First-principles data

[r2SCAN] rhombohedral Bi₂AsTe [R3̄m, rhombohedral], neutral point defect As(Bi), 32-atom supercell, elemental reference states (remark: doubtful: the cell, or its vacuum, may be too small for this result): formation enthalpy = 0.3 eV
[HSE06] TiNb4TaC6 [P1], neutral Nb vacancy (site 4 of 4), 36-atom cell, from the pure elements (remark: doubtful: it includes the strain energy of another functional's geometry): formation enthalpy = 5.4 eV